Calculated properties

PBE0-D3(BJ)/SMD//B3LYP-D4 run on the aqueous cleavage of the Si-O bond of SiF-O at a corner of the prism Si6O9, on the edge between its two triangles, whose other corners bear H (a cluster model of SiO2) by HF with H3O⁺, 3 further explicit waters, etchant at 1 mol/L, its parts already together, an alternative to the lowest path found, associative path (remark: this method missed its lab check) finished: ΔG‡ at 25 °C (maximum rise in G from the reactants or any prior minimum) = 67.4 kJ mol⁻¹
ωB97M-V/SMD//B3LYP-D4 run on Si–Si bond oxidation in SiH₂(SiH₃)-SiH₃ (Si cluster model) by aqueous HO₂⁻, explicit solvation by 2 extra waters, 1 molar etchant, oxidation in more than one elementary step (remark: this method missed its lab check) finished: ΔG‡ at 25 °C (maximum rise in G from the reactants or any prior minimum) = 57.7 kJ mol⁻¹, base-10 logarithm of the per-bond Eyring rate in s⁻¹ at 25 °C and an etchant concentration of 1 mol L⁻¹ = 2.7, per-bond log_10(k_TST/L mol⁻¹ s⁻¹) at 25 °C in the dilute limit = 2.7
ωB97M-V/SMD//B3LYP-D4 run on cleavage by aqueous H₃PO₄ of the W–N bond in a WO₂(OH)-NHWO₂OH cluster modeling the oxidized surface of tungsten nitride, 3 additional explicit H₂O, etchant at 1 mol L⁻¹, path starting with binding of the new group at the metal center (remark: this method missed its lab check; the vibrations don't confirm a saddle; the metal has fewer neighbors than in many solids, so may react far more easily than its film; the metal may hold too few waters; ωB97M-V's barriers on metals are below measured ones; forms with a further bridge, which can be much lower, were left out) finished: ΔG‡ at 25 °C (maximum rise in G from the reactants or any prior minimum) = 32.2 kJ mol⁻¹, base-10 logarithm of the per-bond Eyring rate in s⁻¹ at 25 °C and an etchant concentration of 1 mol L⁻¹ = 7.2
r²SCAN-D4/SMD//B3LYP-D4 run on H₃PO₄-assisted hydrolysis of the Si–N bond in the silicon nitride cluster model Si(NH₂)₂F-NHSiH₃ in aqueous solution, associative alternative to the lowest reaction path identified, at 1 M etchant with 3 more explicit waters (remark: this method missed its lab check; ωB97M-V's Si-N barriers are far below those from measured etch rates) finished: ΔG‡ at 25 °C (maximum rise in G from the reactants or any prior minimum) = 63.7 kJ mol⁻¹
LC-ωPBE-D3(BJ)/SMD//B3LYP-D4 run on the aqueous cleavage of the Si-O bond of SiF3-OSi(OH)3 (a cluster model of SiO2) by water, 1 further explicit water, in pure water, associative path (remark: this method missed its lab check; the vibrations don't confirm a saddle) finished: ΔG‡ at 25 °C (maximum rise in G from the reactants or any prior minimum) = 48.9 kJ mol⁻¹, log10 k (Eyring, per bond, k in s⁻¹, 25 °C, pure water) = 4.2
PBE0-D3(BJ)/SMD//B3LYP-D4 run on Si–Si bond oxidation in Si(SiH₃)F₂-SiH₃ (Si cluster model) by aqueous HO₂⁻, 2 additional explicit water molecules, 1 M etchant, stepwise oxidation, alternative to the lowest pathway found (remark: this method missed its lab check; rough, as a constrained structure stands in for a saddle) finished: ΔG‡ at 25 °C (maximum rise in G from the reactants or any prior minimum) = 36.8 kJ mol⁻¹
ωB97M-V/C-PCM//B3LYP-D4 run on the aqueous oxidation of the Ge-H bond of Ge(SiH3)3-H (a cluster model of SiGe) by peracetic acid with HF, 3 further explicit waters, etchant at 1 mol/L, its parts already together, one-step oxidation (remark: this method missed its lab check; B3LYP-D4 and ωB97M-V disagree, so the saddle may be misplaced; probably too high, as this functional overestimates saddles with a long O-O bond; ωB97M-V's barriers for Ge and SiGe are far above those from measured etch rates) finished: ΔG‡ at 25 °C (maximum rise in G from the reactants or any prior minimum) = 137.4 kJ mol⁻¹, log10 of the Eyring rate constant per bond (s⁻¹) at 25 °C and 1 M preassociated etchant = -11.3
ωB97M-V/C-PCM//B3LYP-D4 run on the aqueous cleavage of the Si-N bond of Si(NH2)F2-N(SiH3)2 (a cluster model of silicon nitride) by two HF, 3 further explicit waters, etchant at 1 mol/L, its parts already together, an alternative to the lowest path found, associative path (remark: this method missed its lab check; rough, as a constrained structure stands in for a saddle; ωB97M-V's Si-N barriers are far below those from measured etch rates) finished: ΔG‡ at 25 °C (maximum rise in G from the reactants or any prior minimum) = 45.0 kJ mol⁻¹
r²SCAN-D4/SMD//B3LYP-D4 run on the aqueous cleavage of the Al-N bond of AlF2(H2O)-NHAl(OH)2(H2O) (a cluster model of AlN) by HF with H3O⁺, 3 further explicit waters, etchant at 1 mol/L, its parts already together, a path on which the metal first binds the new group (remark: this method missed its lab check; the metal has fewer neighbors than in many solids, so may react far more easily than its film; the metal may hold too few waters; ωB97M-V's barriers on metals are below measured ones; forms with a further bridge, which can be much lower, were left out) finished: ΔG‡ at 25 °C (maximum rise in G from the reactants or any prior minimum) = 54.5 kJ mol⁻¹, log10 of the Eyring rate constant per bond (s⁻¹) at 25 °C and 1 M preassociated etchant = 3.3
LC-ωPBE-D3(BJ)/SMD//B3LYP-D4 run on OH⁻-mediated Si–N bond breaking in the SiF₃-N(SiH₃)₂ cluster model of silicon nitride in water, associative alternative to the lowest reaction path identified, at 1 M etchant with 4 more explicit waters (remark: this method missed its lab check; rough, as a constrained structure stands in for a saddle; ωB97M-V's Si-N barriers are far below those from measured etch rates) finished: ΔG‡ at 25 °C (maximum rise in G from the reactants or any prior minimum) = 76.7 kJ mol⁻¹
ωB97M-V/SMD//B3LYP-D4 run on aq. Br₂ oxidation of Ga(OH)₂(H₂O)-AsH₂ (Ga-As bond, GaAs cluster model), 3 additional explicit water molecules, 1 M etchant, stepwise oxidation, alternative to the lowest pathway found (remark: this method missed its lab check; rough, as a constrained structure stands in for a saddle; the metal has fewer neighbors than in many solids, so may react far more easily than its film; the metal may hold too few waters; ωB97M-V's barriers on metals are below measured ones) finished: ΔG‡ at 25 °C (maximum rise in G from the reactants or any prior minimum) = 12.9 kJ mol⁻¹
ωB97M-V/SMD//B3LYP-D4 run on hydrolysis of Si(OH)₃–GeH₃ (a cluster mimicking SiGe) at the Si–Ge bond promoted by H₃PO₄(aq), associative alternative to the lowest reaction path identified, at 1 M etchant with 3 more explicit waters (remark: this method missed its lab check; ωB97M-V's barriers for Ge and SiGe are far above those from measured etch rates) finished: ΔG‡ at 25 °C (maximum rise in G from the reactants or any prior minimum) = 96.2 kJ mol⁻¹